According to MACE-MPA-0 (machine-learned potential), NiCo$_2$TiSi$_2$ [Pmn2$_1$, no. 31] has a min. optical phonon freq. at Γ (imag. as negative) of 87.28 1/cm.

At the PET-MAD-S 1.6 (machine-learned potential) level, SrS$_3$ [P$\bar{4}$2$_1$m, no. 113] shows a min. optical phonon freq. at Γ (imag. as negative) of 75.17 1/cm.

According to DFT (PBEsol), VPtGa [I4mm] has a min. optical phonon freq. at Γ (imag. as negative) of 116.0 1/cm.

According to DFT (PBEsol), AlCoF6 [R-3, rhombohedral] has a min. optical phonon freq. at Γ (imag. as negative) of 109.4 1/cm.

According to DFT (PBEsol), HgAsP [P3m1, no. 156] has a min. optical phonon freq. at Γ (imag. as negative) of 14.04 1/cm.

At the PET-MAD-S 1.6 (machine-learned potential) level, Ag$_3$Au$_2$ [R$\bar{3}$m, no. 166] shows a min. optical phonon freq. at Γ (imag. as negative) of 32.21 1/cm.

According to DFT (PBEsol), Al$_5$Ga$_2$N$_7$ [C2/m, no. 12] has a min. optical phonon freq. at Γ (imag. as negative) of 191.5 1/cm.

At the PET-MAD-S 1.6 (machine-learned potential) level, ordered Hf$_{0.25}$Zr$_{0.5}$Ti$_{0.25}$N [P3m1, no. 156] shows a min. optical phonon freq. at Γ (imag. as negative) of 100.6 1/cm.